PBEsol run on orthorhombic Cs2CdS2 (cesium cadmium sulfide) (space group Ibam, No. 72), +1.6% biaxial strain in the (010) plane finished: static permittivity = 10.4